La2CoNiSe6 in R-3
functional: PBEsol
formation energy: -1.07 eV/atom

LaSb2O4Br in P4/mmm
functional: HSE06
formation energy: -1.94 eV/atom

Ca2MgNSb in P4/mmm
functional: vdW-DF
formation energy: -1.13 eV/atom

SrCa3S4 in P4/mmm
functional: PBEsol
formation energy: -2.20 eV/atom